Calculated properties

Within r2SCAN+rVV10, an O atom (in OH; bonded to H, and to Si of the surface) of reacted SiMe3(OH) (split into C3H9Si (on Si) and OH (on Si)) on bare (100)-oriented silicon surface with asymmetric dimers in a primitive (2×2) pattern (coverage 0.85 × 10¹⁴ cm⁻²) (remark: other products may be lower) is found to have an interatomic distance between bonded O and H atoms of 0.96 angstrom, a bond length between adsorbate O and surface Si of 1.66 angstrom and a vertical offset Δz from the highest non-H atom of the pre-adsorption surface of 1.3 angstrom. An O atom (bonded to H and O; donating an H bond to O) of intact adsorbed H2O2 on Ir(111)-(2×2) with 0.25 ML of O in fcc sites (coverage 0.98 × 10¹⁴ cm⁻²) was studied in r2SCAN+rVV10 (remark: at best metastable, as a reacted form is lower), where its interatomic distance between bonded O and H atoms equals 0.98 angstrom, its oxygen–oxygen bond length equals 1.46 angstrom, its r(H···O) as hydrogen-bond donor equals 1.86 angstrom and its vertical offset Δz from the highest non-H atom of the pre-adsorption surface equals 1.9 angstrom. Within r2SCAN+rVV10, a surface O atom (bonded to H and 2 Al, and to Sn of the adsorbate; donating 2 H bonds to O; level with the adsorbate-free surface's top heavy atom) beside intact adsorbed SnF4 on hydroxylated α-Al2O3(0001), with 15.3 bridging OH per nm² (coverage 0.73 per nm²) (remark: at best metastable, as a reacted form is lower; a bond of the surface opens) is found to have an interatomic distance between bonded O and H atoms of 0.99 angstrom, a minimum O–Al bond length of 1.87 angstrom, a maximum bond distance r_max(O–Al) of 2.05 angstrom, an O–Sn bond length to the adsorbate of 2.17 angstrom and a shortest H···O distance as hydrogen-bond donor of 1.92 angstrom. An O atom (in C2H7NOZr; bonded to H and Zr) of the adsorbed product of the step (O)2Zr(NMe2)2* + H2O → (O)2Zr(NMe2)(OH)* + HNMe2 (earlier: Zr(NMe2)4 binds at O-H and loses NMe2 as HNMe2, then the grafted group loses NMe2 as HNMe2 to another O-H) on OH-terminated m-ZrO₂(1̄11) (4.5 bridging OH nm⁻²) (coverage 0.75 × 10¹⁴ cm⁻²) was studied in r2SCAN+rVV10 (remark: the product may have lower forms), where its interatomic distance between bonded O and H atoms equals 0.96 angstrom, its interatomic distance between bonded O and Zr atoms equals 1.96 angstrom and its vertical offset Δz from the highest non-H atom of the pre-adsorption surface equals 2.8 angstrom. Within r2SCAN+rVV10, an O atom (in OH; bonded to H, and to Si of the surface; donating an H bond to O) of reacted O2 (split into 2 × OH (with H from the slab, on Si)) on 4H-SiC(0001), with one H on each top Si atom (coverage 1.02 per nm²) (remark: other products may be lower) is found to have an interatomic distance between bonded O and H atoms of 0.97 angstrom, a bond length between adsorbate O and surface Si of 1.64 angstrom, a r(H···O) as hydrogen-bond donor of 2.14 angstrom and a vertical offset Δz from the highest non-H atom of the pre-adsorption surface of 1.6 angstrom. Within r2SCAN+rVV10, a surface O atom (bonded to H and Si, and to Sn of the adsorbate; 0.1 Å above the adsorbate-free surface's top heavy atom) beside intact adsorbed Sn(OMe)4 on α-cristobalite SiO2(101) with 4.9 single silanols per nm² (coverage 0.61 per nm²) is found to have an interatomic distance between bonded O and H atoms of 0.97 angstrom, an interatomic distance between bonded O and Si atoms of 1.66 angstrom and an O–Sn bond length to the adsorbate of 2.30 angstrom. A surface O atom (bonded to H and Ga, and to Al of the adsorbate; donating an H bond to O; 0.2 Å below the adsorbate-free surface's top heavy atom) beside intact adsorbed AlEt3 on a-InGaZnO₄ functionalized with OH at 6.9 groups/nm² (coverage 0.86 × 10¹⁴ cm⁻²) was studied in r2SCAN+rVV10 (remark: one small patch, and a learned potential made the glass; the surface is metastable, as it has a lower form; at best metastable, as a reacted form is lower), where its interatomic distance between bonded O and H atoms equals 0.99 angstrom, its interatomic distance between bonded O and Ga atoms equals 1.83 angstrom, its O–Al bond length to the adsorbate equals 1.90 angstrom and its r(H···O) as hydrogen-bond donor equals 1.74 angstrom. An O atom (in HO2; bonded to H and O, and to Hf of the surface) of reacted H2O2 (split into HO2 (on Hf) and H (on O)) on bare, unpassivated (1̄11) surface of the monoclinic polymorph of HfO₂ (coverage 0.76 × 10¹⁴ cm⁻²) was studied in r2SCAN+rVV10 (remark: other products may be lower), where its interatomic distance between bonded O and H atoms equals 0.98 angstrom, its oxygen–oxygen bond length equals 1.48 angstrom, its bond length between adsorbate O and surface Hf equals 2.34 angstrom and its vertical offset Δz from the highest non-H atom of the pre-adsorption surface equals 1.0 angstrom. Within r2SCAN+rVV10, an O atom (in OH; bonded to H, and to 3 Cu of the surface) of reacted H2O2 (split into 2 × OH (on Cu)) on bare Cu(111) (coverage 1.14 per nm²) (remark: other products may be lower) is found to have an interatomic distance between bonded O and H atoms of 0.96 angstrom, a minimum adsorbate–substrate bond length d(O–Cu) of 1.98 angstrom, a longest adsorbate–surface O–Cu bond of 2.00 angstrom and a vertical offset Δz from the highest non-H atom of the pre-adsorption surface of 1.3 angstrom. An O atom (in C2H5O3Zn; bonded to H and O; accepting an H bond from O, donating an H bond to O) of the adsorbed product of the step O-ZnEt* + O3 → O-Zn(CH2CH2-OOOH)* (earlier: ZnEt2 binds at O-H and loses Et as C2H6) on hydroxylated wurtzite ZnO(0001) (5.6 bridging OH/nm²) (coverage 0.92 × 10¹⁴ cm⁻²) was studied in r2SCAN+rVV10 (remark: the slab has an unscreened polarization field; the product may have lower forms), where its interatomic distance between bonded O and H atoms equals 1.04 angstrom, its oxygen–oxygen bond length equals 1.47 angstrom, its H···acceptor distance of the hydrogen bond accepted from O equals 2.23 angstrom, its r(H···O) as hydrogen-bond donor equals 1.51 angstrom and its vertical offset Δz from the highest non-H atom of the pre-adsorption surface equals 1.8 angstrom. Within r2SCAN+rVV10, a surface O atom (bonded to H and Al, and to Mo of the adsorbate; level with the adsorbate-free surface's top heavy atom) beside the adsorbed product of the step O-H* + MoO2Cl2 → O-MoO2Cl* + HCl on AlN(101̄0) with one OH on each surface Al atom and one H on each surface N atom (coverage 1.08 × 10¹⁴ cm⁻²) (remark: the surface is metastable, as it has a lower form; the product may have lower forms) is found to have an interatomic distance between bonded O and H atoms of 0.97 angstrom, an interatomic distance between bonded O and Al atoms of 1.75 angstrom and an O–Mo bond length to the adsorbate of 2.47 angstrom. Within r2SCAN+rVV10, an O atom (bonded to H and C, and to Ti of the surface) of intact adsorbed iPrOH on clean C54-TiSi₂(001) (coverage 0.64 × 10¹⁴ cm⁻²) (remark: the thin slab distorts; the surface is metastable, as it has a lower form) is found to have an interatomic distance between bonded O and H atoms of 0.97 angstrom, an interatomic distance between bonded O and C atoms of 1.46 angstrom, a bond length between adsorbate O and surface Ti of 2.12 angstrom and a vertical offset Δz from the highest non-H atom of the pre-adsorption surface of 2.2 angstrom.